Simulation summary

Nb5N6 (P63/mcm), +3% biaxial strain in the (11-20) plane by LDA → density of states within about 0.4 eV of the Fermi level 0.299 states/eV per atom, energy relative to the unstrained cell 33.94 meV/atom, mean in-plane stress, positive in tension 16.47 GPa
Co4 Fe3 Ni2 Si3 (P-3m1) by PBEsol → density of states within about 0.4 eV of the Fermi level 0.896 states/eV per atom, spin polarisation near the Fermi level -50.68 %, largest spin moment on one atom 2.736 μB
cupric oxide (Cmce) by LDA → density of states within about 0.4 eV of the Fermi level 0.775 states/eV per atom
Ge4 Ni4 Pd3 Si1 (I4mm), +2% (001) biaxial strain by r2SCAN → density of states within about 0.4 eV of the Fermi level 0.405 states/eV per atom, energy relative to the unstrained cell 6.849 meV/atom, mean in-plane stress, positive in tension 3.992 GPa
Nb3MoS5Se3 (Pm) by PBE+D3(BJ) (remark: doubtful) → density of states within about 0.4 eV of the Fermi level 0.615 states/eV per atom
Co3 Li4 Mn1 O8 (R-3m), biaxially strained by -3% in the (0001) plane, cell otherwise fixed by PBE (remark: doubtful) → density of states within about 0.4 eV of the Fermi level 0.268 states/eV per atom
tungsten (I4/mmm) by r2SCAN → density of states within about 0.4 eV of the Fermi level 0.613 states/eV per atom, highest zone-centre vibration of the computed cell 231.4 cm⁻¹
NbW2MoSe8 (P-6m2) by SCAN → density of states within about 0.4 eV of the Fermi level 0.208 states/eV per atom
W3ZrS4Se4 (P-6m2), +1.2% biaxial strain in the (0001) plane by PBE+D3(BJ) → density of states within about 0.4 eV of the Fermi level 0.204 states/eV per atom, energy relative to the unstrained cell 3.322 meV/atom, mean in-plane stress, positive in tension 2.263 GPa
MnP-type palladium monogermanide (Pnma) by r2SCAN → density of states within about 0.4 eV of the Fermi level 0.269 states/eV per atom
Mo3 Re1 S8 (P-6m2), +2.4% (0001) biaxial strain by optB88-vdW (remark: doubtful) → density of states within about 0.4 eV of the Fermi level 0.279 states/eV per atom
Au1 Co1 Sn2 (R3) by PBE → density of states within about 0.4 eV of the Fermi level 0.619 states/eV per atom